Computed values

## short-circuited Pt(111)/Hf0.5Zr0.5O2(111)/Pt(111) capacitor with the film in the ferroelectric Pca2_1 phase, 6 cation planes thick, ordered alloy, fcc Pt strained to fit the film, abrupt single-domain model, polarization counted from cubic fluorite, with 1/2 H added for each outermost cation at its top interface, polarized toward the top interface, at the interface that the polarization points toward
r2SCAN+rVV10 results
remark: not checked against measurements; an electrode reconstructed
film–electrode spacing, measured from the outermost cations to the first electrode plane: 2.84 angstrom
electrode rumpling (first atomic layer): 0.43 angstrom
Bader charge per unit area of the electrode half nearer the interface: -2.52 e/nm²
average net charge on the film's outermost hydrogen atoms from Bader analysis: 0.27 e
average net charge on the film's outermost oxygen atoms from Bader analysis: -1.27 e
maximum vertical offset Δz of the film's H from its outermost cations (positive toward the electrode): 1.89 angstrom

## tetragonal PbTiO3 (001) (space group P4mm) grown on SrO-terminated SrRuO3(001) and capped by SrO-terminated SrMoO3(001), in short circuit, 17 cation planes thick, ending in TiO2, cubic perovskite SrRuO3 and cubic perovskite SrMoO3 strained to fit the film, abrupt single-domain model, polarized away from the top interface, at the interface that the polarization points toward
r2SCAN+rVV10 results
remark: not checked against measurements
film–electrode spacing, measured from the outermost cations to the first electrode plane: 1.94 angstrom
electrode rumpling (first atomic layer): 0.27 angstrom
Bader charge per unit area of the electrode half nearer the interface: -0.27 e/nm²
average net charge on the film's outermost oxygen atoms from Bader analysis: -1.29 e
maximum vertical offset Δz of the film's O from its outermost cations (positive toward the electrode): -0.19 angstrom

## V(001)/P4mm-KNbO3(001)/V(001) junction in short circuit, 16 cation planes thick, ending in NbO2 below and KO above, bcc V strained to fit the film, abrupt single-domain model, polarized away from the top interface, reached by spontaneous reversal from the opposite polarity, at the interface that the polarization points away from
r2SCAN+rVV10 results
remark: not checked against measurements; the electrode is strained by up to 5.8%
film–electrode spacing, measured from the outermost cations to the first electrode plane: 2.48 angstrom
electrode rumpling (first atomic layer): 0.55 angstrom
Bader charge per unit area of the electrode half nearer the interface: 3.13 e/nm²
average net charge on the film's outermost oxygen atoms from Bader analysis: -1.20 e
maximum vertical offset Δz of the film's O from its outermost cations (positive toward the electrode): 0.46 angstrom

## wurtzite-type Al0.67Sc0.33N(0001) capacitor with Ti-terminated TiN(111) electrodes at zero bias, 8 cation planes thick, ordered alloy with zigzag chains of the rarer cation, rock-salt TiN strained to fit the film, abrupt single-domain model, with Ru in place of the metal of the electrode's first plane at its top interface, polarized away from the top interface, at the interface that the polarization points away from
r2SCAN+rVV10 results
remark: not checked against measurements; the electrode is strained by up to 5.6%; an electrode reconstructed
film–electrode spacing, measured from the outermost cations to the first electrode plane: 2.62 angstrom
electrode rumpling (first atomic layer): 0.33 angstrom
Bader charge per unit area of the electrode half nearer the interface: 1.97 e/nm²
average net charge on the film's outermost nitrogen atoms from Bader analysis: -1.93 e
maximum vertical offset Δz of the film's N from its outermost cations (positive toward the electrode): 0.53 angstrom

## shorted capacitor of tetragonal (P42/nmc) ZrO2 (100) between O-ended IrO2(100) electrodes, 8 cation planes thick, clamped to the polar phase's lattice, pseudocubic indices, fourfold axis in the plane along the polar phase's long axis, rutile IrO2 strained to fit the film, single domain, at the narrower of its two interfaces
r2SCAN+rVV10 results
remark: not checked against measurements; the film reconstructed here
film–electrode spacing, measured from the outermost cations to the first electrode plane: 1.67 angstrom
electrode rumpling (first atomic layer): 0.31 angstrom
Bader charge per unit area of the electrode half nearer the interface: -1.28 e/nm²
average net charge on the film's outermost oxygen atoms from Bader analysis: -1.13 e
maximum vertical offset Δz of the film's O from its outermost cations (positive toward the electrode): 1.14 angstrom

## Ni(001)/P4mm-PbZr0.5Ti0.5O3(001)/Ni(001) junction in short circuit, 17 cation planes thick, ending in (Zr,Ti)O2, ordered alloy, fcc Ni strained to fit the film, abrupt single-domain model, at the interface that the polarization points toward
r2SCAN+rVV10 results
remark: not checked against measurements
film–electrode spacing, measured from the outermost cations to the first electrode plane: 1.92 angstrom
electrode rumpling (first atomic layer): 0.58 angstrom
Bader charge per unit area of the electrode half nearer the interface: -0.14 e/nm²
mean magnetic moment in the electrode's first plane: 0.69 μB
average net charge on the film's outermost oxygen atoms from Bader analysis: -1.26 e
maximum vertical offset Δz of the film's O from its outermost cations (positive toward the electrode): -0.21 angstrom

## a shorted capacitor of wurtzite AlN (0001) between Pt(111) electrodes, 8 cation planes thick, fcc Pt strained to fit the film, abrupt single-domain model, with 1 N removed and 1 O added for each outermost cation at its top interface, polarized away from the top interface, at the interface that the polarization points away from
r2SCAN+rVV10 results
remark: not checked against measurements; an electrode reconstructed
film–electrode spacing, measured from the outermost cations to the first electrode plane: 3.07 angstrom
electrode rumpling (first atomic layer): 0.27 angstrom
Bader charge per unit area of the electrode half nearer the interface: -2.35 e/nm²
average net charge on the film's outermost oxygen atoms from Bader analysis: -1.69 e
maximum vertical offset Δz of the film's O from its outermost cations (positive toward the electrode): 0.27 angstrom

## V(001)/P4mm-PbZr0.5Ti0.5O3(001)/V(001) junction in short circuit, 16 cation planes thick, ending in (Zr,Ti)O2 below and PbO above, ordered alloy, bcc V strained to fit the film, single domain, polarized away from the top interface, at the interface that the polarization points toward
r2SCAN+rVV10 results
remark: not checked against measurements; the electrode is strained by up to 5.3%; an interface reacted
film–electrode spacing, measured from the outermost cations to the first electrode plane: 1.91 angstrom
electrode rumpling (first atomic layer): 0.00 angstrom
Bader charge per unit area of the electrode half nearer the interface: 2.45 e/nm²
average net charge on the film's outermost oxygen atoms from Bader analysis: -1.32 e
maximum vertical offset Δz of the film's O from its outermost cations (positive toward the electrode): -0.14 angstrom